compound & case & functional & remark & result \\
\hline
substitutional N on the O site in amorphous Ga-Zn-O (Ga:Zn = 1:2) & at an O site with original bond lengths of 1.86 and 1.87 Å (Ga–O) and 2.00 Å (Zn–O) & HSE06 & a learned potential made the glass; not checked against measurements, and a related check on crystals missed; a single hole may be bound too weakly; one site in one model & donor ionization energy (+1/0) 1.13 eV; acceptor level (0/-1) below E$_{c}$ 1.26 eV; donor level (+1/0) above E$_{v}$ 1.66 eV; acceptor ionization energy (0/-1) 1.54 eV \\
interstitial O in amorphous In-Ga-Zn oxide (In:Ga:Zn = 2:1:1) & at a site where it rests at charge 0 as a peroxide ion, with O bonded to In at 2.25 Å, In at 2.27 Å, In at 2.28 Å, and O bonded to In at 2.15 Å, In at 2.59 Å & DD-PBE0 & a learned potential made the glass; not checked against measurements, and a related check on crystals missed; a single hole may be bound too weakly; one site in one model; a lower form of another sort isn't counted & acceptor level (0/-1) below E$_{c}$ 1.40 eV; double acceptor level (-1/-2) below E$_{c}$ 1.85 eV; acceptor ionization energy (0/-1) 1.93 eV; double acceptor level (-1/-2) above E$_{v}$ 1.48 eV \\
interstitial H in amorphous In-Ga-Zn oxide (In:Ga:Zn = 2:1:2) & mean over sites & r²SCAN & a learned potential made the glass; not checked against measurements; the RPA puts such levels lower in energy; some of its traps are shallow in r2SCAN, and may ionise in a larger cell & transition level (+1/-1) below E$_{c}$ -0.96 eV; energy separation E$_{C}$ − E$_{T}$ for the +1/-1 transition, each charge state having made any downhill hop -0.97 eV \\
substitutional F on the O site in amorphous In-Zn-O (In:Zn = 1:5) & 3-site average, replaced O surrounded by 1 In and 3 Zn & HSE06 & a learned potential made the glass; not checked against measurements; some of its traps are shallow in r2SCAN, and may ionise in a larger cell & transition level (+1/-1) below E$_{c}$ -0.77 eV \\
one N atom replacing one O atom in amorphous In-Ga-Zn oxide (In:Ga:Zn atomic ratio 4:2:3) & 4-fold O site, pre-defect distances 1.89/1.92 Å to Ga and 2.29/2.30 Å to In & DD-PBE0 & a learned potential made the glass; not checked against measurements, and a related check on crystals missed; a single hole may be bound too weakly; one site in one model & donor ionization energy (+1/0) 0.91 eV; acceptor level (0/-1) below E$_{c}$ 1.28 eV; donor level (+1/0) above E$_{v}$ 2.19 eV; acceptor ionization energy (0/-1) 1.82 eV \\
O_i in a melt-quenched a-InGaZnO$_{4}$ model, dT/dt = -3 K/ps during the quench & at a site where it rests at charge 0 as a peroxide ion, with O bonded to Ga at 1.89 Å, In at 2.19 Å, and O bonded to Zn at 1.96 Å, In at 2.25 Å, Ga at 2.33 Å & HSE06 & a learned potential made the glass; not checked against measurements, and a related check on crystals missed; a single hole may be bound too weakly; one site in one model & acceptor level (0/-1) below E$_{c}$ 0.81 eV; double acceptor level (-1/-2) below E$_{c}$ 1.56 eV; acceptor ionization energy (0/-1) 1.83 eV; double acceptor level (-1/-2) above E$_{v}$ 1.08 eV \\
N on O's site in amorphous In-Zn oxide (In:Zn = 1:3) & at an O site originally bonded to Zn at 1.96 Å, Zn at 1.96 Å, Zn at 2.00 Å, Zn at 2.05 Å & HISS & a learned potential made the glass; not checked against measurements, and a related check on crystals missed; one site in one model & transition level (+1/-1) below E$_{c}$ 1.41 eV; transition level (+1/-1) above E$_{v}$ 1.61 eV \\
+2 charge state of a peroxide created by self-trapping of holes in a-In-Ga-O (In-to-Ga ratio of 2 to 1) & within a few Å of a VBM O site, initial bond lengths: O–Ga 1.88 Å, O–In 2.09 and 2.55 Å & r²SCAN & a learned potential made the glass; not checked against measurements, and a related check on crystals missed; one site in one model & transition level (+2/0) below E$_{c}$ 1.04 eV; transition level (+2/0) above E$_{v}$ 0.32 eV \\
one N atom replacing one O atom in amorphous In-Ga-Zn oxide (In:Ga:Zn atomic ratio 5:1:6) & O site originally coordinated by Ga (1.83 Å), Zn (1.90 Å) and In (2.20 Å) & DD-PBE0 & a learned potential made the glass; not checked against measurements, and a related check on crystals missed; one site in one model & transition level (+1/-1) below E$_{c}$ 0.32 eV; transition level (+1/-1) above E$_{v}$ 2.45 eV \\
one N atom replacing one O atom in amorphous In-Ga-Zn oxide (In:Ga:Zn atomic ratio 3:1:1) & at an O site with original bond lengths of 1.85 and 1.95 Å (Ga–O) and 2.16 Å (In–O) & DD-PBE0 & a learned potential made the glass; not checked against measurements, and a related check on crystals missed; one site in one model & transition level (+1/-1) below E$_{c}$ 0.20 eV; transition level (+1/-1) above E$_{v}$ 2.59 eV \\
substitutional F on the O site in amorphous In-Ga-O (In:Ga = 1:5) & at an O site with original bond lengths of 1.82 and 1.85 Å (Ga–O) and 2.13 Å (In–O) & HSE06 & a learned potential made the glass; not checked against measurements; one site in one model; includes a lasting rearrangement of the glass & transition level (+1/-1) below E$_{c}$ -0.42 eV \\
oxygen interstitial defect in a-Ga-Zn-O, Ga/Zn = 5/1 & at a site where it rests at charge 0 as a peroxide ion, with O bonded to Ga at 1.90 Å, and O bonded to Ga at 1.92 Å, Ga at 2.01 Å & HSE06 & a learned potential made the glass; not checked against measurements, and a related check on crystals missed; the RPA puts such levels lower in energy; one site in one model & transition level (0/-2) below E$_{c}$ 1.61 eV \\
molecular O$_{2}$ interstitial defect in amorphous GaZnO (Ga/Zn = 2/1) & site by a void, relaxed structure for q = 0: triplet O$_{2}$, zero metal coordination on each O & r²SCAN & a learned potential made the glass; not checked against measurements, and a related check on crystals missed; one site in one model & transition level (0/-2) below E$_{c}$ 0.44 eV; acceptor level (0/-1) below E$_{c}$ 0.61 eV; double acceptor level (-1/-2) below E$_{c}$ 0.27 eV \\
substitutional N on the O site in amorphous Ga-Zn-O (Ga:Zn = 1:1) & at an O site with original bond lengths of 1.80 and 1.83 Å (Ga–O) and 1.95 Å (Zn–O) & DD-PBE0 & a learned potential made the glass; not checked against measurements, and a related check on crystals missed; one site in one model & transition level (+1/-1) below E$_{c}$ 1.63 eV; transition level (+1/-1) above E$_{v}$ 2.61 eV \\
one Cl atom replacing one O atom in amorphous In-Ga-Zn oxide (In:Ga:Zn atomic ratio 1:3:6) & O site, d(O–In) = 2.12, 2.29, 2.41 Å and d(O–Zn) = 2.15 Å in the defect-free structure & HSE06 & a learned potential made the glass; not checked against measurements; one site in one model; includes a lasting rearrangement of the glass & transition level (+1/-1) below E$_{c}$ 0.16 eV \\
F on O's site in amorphous In-Ga-Zn oxide (In:Ga:Zn = 2:2:1) & at an O site originally bonded to Ga at 1.87 Å, Ga at 1.90 Å, In at 2.33 Å & r²SCAN & a learned potential made the glass; not checked against measurements; one site in one model; in a larger cell the conduction band may take its electrons & transition level (+1/-1) below E$_{c}$ -1.23 eV \\